Formula & Case & Theory & Remark & Activation energy for molecular desorption from the Arrhenius equation at 400 °C [eV] & Common logarithm of k$_{des}$ in s⁻¹ for the molecularly adsorbed species leaving intact at 250 °C & Common logarithm of k$_{des}$ in s⁻¹ for the molecularly adsorbed species leaving intact at 400 °C \\
\hline
pristine TiN(100) & MoO2Cl2 adsorbed on a full inhibitor layer of acetic acid (bound by AcOH → C2H3O2* + ½ H2; 5.6 per nm²), 1.78 nm² cell & transition-state theory on rev-vdW-DF2//r²SCAN+rVV10 & not checked against measurements; the adsorbed precursor is ionized, so this holds only at about one per cell; with estimated vibrations & 0.46 & 12.0 & 13.0 \\